First-principles data

HSE06 hybrid DFT gives WRbCsO<sub>4</sub> (#82) a theoretical electronic band gap of 5.70 eV. r2SCAN meta-GGA gives Al<sub>3</sub>Ag<sub>4</sub>Co (#160) (ferromagnetic (0001) planes stacked antiferromagnetically) a volume per atom of 15.5 A^3/atom.